Calculated properties

Al₁₃Mg₁₆ (I4̄3m) was studied in DFT-r2SCAN, where its shear modulus equals 31.0 GPa, its elastic modulus (E) equals 78.2 GPa, its ν equals 0.26, its density equals 2.16 g/cm^3, its bulk modulus B equals 54.2 GPa and its universal anisotropy index A^U equals 0.03.
Within r²SCAN+U, NiSr₂O₃Cl (P4/nmm) is found to have a shear modulus of 43.6 GPa, an elastic modulus (E) of 107 GPa, a ν of 0.23, a density of 4.89 g/cm^3, a bulk modulus B of 57.8 GPa and a universal anisotropy index A^U of 0.99.
ScTi2B6 (P6/mmm) was studied in DFT-r2SCAN, where its shear modulus equals 250 GPa, its elastic modulus (E) equals 555 GPa, its ν equals 0.11, its density equals 4.22 g/cm^3, its bulk modulus B equals 234 GPa and its universal anisotropy index A^U equals 0.13.
Within DFT-r2SCAN, Al₄Au₈Sr (I4/mmm) is found to have a shear modulus of 21.2 GPa, an elastic modulus (E) of 59.8 GPa, a ν of 0.41, a density of 12.6 g/cm^3, a bulk modulus B of 110 GPa and a universal anisotropy index A^U of 3.7.
Within DFT-r2SCAN, Mg2PdZn3 (R-3m) is found to have a shear modulus of 56.8 GPa, an elastic modulus (E) of 142 GPa, a ν of 0.25, a density of 6.09 g/cm^3, a bulk modulus B of 93.0 GPa and a universal anisotropy index A^U of 0.21.
Within DFT-r2SCAN, BiAuAg (P4/nmm) is found to have a shear modulus of 17.8 GPa, an elastic modulus (E) of 50.1 GPa, a ν of 0.40, a density of 12.9 g/cm^3, a bulk modulus B of 87.0 GPa and a universal anisotropy index A^U of 0.70.
HgGa4P4Se (R3m) was studied in DFT-r2SCAN, where its shear modulus equals 43.9 GPa, its elastic modulus (E) equals 111 GPa, its ν equals 0.27, its density equals 5.23 g/cm^3, its bulk modulus B equals 78.8 GPa and its universal anisotropy index A^U equals 0.67.
Within DFT-r2SCAN, VPt12Ga3 (P4/mmm) is found to have a shear modulus of 83.8 GPa, an elastic modulus (E) of 225 GPa, a ν of 0.34, a density of 18.1 g/cm^3, a bulk modulus B of 242 GPa and a universal anisotropy index A^U of 0.14.
Within r²SCAN+U, RuFeBa₂O₆ (Fm3̄m) is found to have a shear modulus of 89.3 GPa, an elastic modulus (E) of 226 GPa, a ν of 0.27, a density of 6.78 g/cm^3, a bulk modulus B of 162 GPa and a universal anisotropy index A^U of 0.26.
AlZn₂Au₄Cu (R3̄m) was studied in DFT-r2SCAN, where its shear modulus equals 23.9 GPa, its elastic modulus (E) equals 67.9 GPa, its ν equals 0.42, its density equals 13.6 g/cm^3, its bulk modulus B equals 141 GPa and its universal anisotropy index A^U equals 12.
ZrCo5P2 (Immm) was studied in DFT-r2SCAN, where its shear modulus equals 122 GPa, its elastic modulus (E) equals 309 GPa, its ν equals 0.26, its density equals 7.92 g/cm^3, its bulk modulus B equals 217 GPa and its universal anisotropy index A^U equals 0.53.
Ba4In3Ge (Pmm2) was studied in DFT-r2SCAN, where its shear modulus equals 14.4 GPa, its elastic modulus (E) equals 36.3 GPa, its ν equals 0.26, its density equals 5.06 g/cm^3, its bulk modulus B equals 25.2 GPa and its universal anisotropy index A^U equals 0.42.
Al₁₂Zn₇Ag (R3̄) was studied in DFT-r2SCAN, where its shear modulus equals 6.3 GPa, its elastic modulus (E) equals 18.3 GPa, its ν equals 0.46, its density equals 4.57 g/cm^3, its bulk modulus B equals 79.1 GPa and its universal anisotropy index A^U equals 6.8.
Within DFT-r2SCAN, LaRh2Zn3 (P6/mmm) is found to have a shear modulus of 38.4 GPa, an elastic modulus (E) of 104 GPa, a ν of 0.35, a density of 8.58 g/cm^3, a bulk modulus B of 116 GPa and a universal anisotropy index A^U of 0.56.
La6BiAs2Se3 (C2/m) was studied in r²SCAN+rVV10, where its shear modulus equals 38.8 GPa, its elastic modulus (E) equals 98.0 GPa, its ν equals 0.26, its density equals 6.61 g/cm^3, its bulk modulus B equals 69.0 GPa and its universal anisotropy index A^U equals 1.6.
Au5ZnSb (P4/mmm) was studied in DFT-r2SCAN, where its shear modulus equals 20.3 GPa, its elastic modulus (E) equals 57.5 GPa, its ν equals 0.42, its density equals 14.4 g/cm^3, its bulk modulus B equals 114 GPa and its universal anisotropy index A^U equals 0.73.
Sn₅CoLa (P4/mmm) was studied in DFT-r2SCAN, where its shear modulus equals 31.0 GPa, its elastic modulus (E) equals 79.9 GPa, its ν equals 0.29, its density equals 7.75 g/cm^3, its bulk modulus B equals 63.1 GPa and its universal anisotropy index A^U equals 0.40.
Al₃PtCa₃ (C2/m) was studied in DFT-r2SCAN, where its shear modulus equals 24.0 GPa, its elastic modulus (E) equals 61.7 GPa, its ν equals 0.29, its density equals 3.79 g/cm^3, its bulk modulus B equals 46.0 GPa and its universal anisotropy index A^U equals 1.4.
Within DFT-r2SCAN, ScZrPd6 (P4/mmm) is found to have a shear modulus of 81.9 GPa, an elastic modulus (E) of 212 GPa, a ν of 0.30, a density of 10.2 g/cm^3, a bulk modulus B of 173 GPa and a universal anisotropy index A^U of 0.30.
Within DFT-r2SCAN, W₂Sc₅C₇ (Cmmm) is found to have a shear modulus of 111 GPa, an elastic modulus (E) of 276 GPa, a ν of 0.25, a density of 6.39 g/cm^3, a bulk modulus B of 183 GPa and a universal anisotropy index A^U of 0.53.
Zn₅Rh₂Sr₅ (C2/m) was studied in DFT-r2SCAN, where its shear modulus equals 16.4 GPa, its elastic modulus (E) equals 41.9 GPa, its ν equals 0.28, its density equals 4.95 g/cm^3, its bulk modulus B equals 31.2 GPa and its universal anisotropy index A^U equals 0.34.
Within DFT-r2SCAN, PdTi₅ (P4/mmm) is found to have a shear modulus of 35.0 GPa, an elastic modulus (E) of 95.5 GPa, a ν of 0.36, a density of 5.72 g/cm^3, a bulk modulus B of 113 GPa and a universal anisotropy index A^U of 3.4.
Zr2TiNiIr2Al3 (Amm2) was studied in DFT-r2SCAN, where its shear modulus equals 75.0 GPa, its elastic modulus (E) equals 196 GPa, its ν equals 0.31, its density equals 8.63 g/cm^3, its bulk modulus B equals 169 GPa and its universal anisotropy index A^U equals 1.1.
AlNiFeMn (F4̄3m) was studied in DFT-r2SCAN, where its shear modulus equals 97.3 GPa, its elastic modulus (E) equals 245 GPa, its ν equals 0.26, its density equals 6.92 g/cm^3, its bulk modulus B equals 168 GPa and its universal anisotropy index A^U equals 1.2.